Simulation summary

Formula, System, Method, Remark, Initial-state Ga 1s binding-energy shift (relative to its element's mean in the defect-free film) [eV], Initial-state Ga 1s binding-energy shift (relative to the same atom without the defect) [eV]
"a-InGaZnO₄ (low density, 4.75 g/cc)", "Ga atom (bonded to 4 O; 2.53 Å from the defect) at interstitial H (charge -1; as a hydroxyl; nearest metals Ga at 2.4 Å, Ga at 2.5 Å, Zn at 2.5 Å, Zn at 3.2 Å and In at 3.4 Å)", r2SCAN, "not checked against measurements; a learned potential made the glass; metals trap two of the electrons, and in HSE06 such forms are almost never as stable as charge +1; includes a lasting rearrangement of the glass; without the cell's charged background, about 0.2 eV higher per unit of positive charge; with the core hole its sign may differ", -0.02, 0.15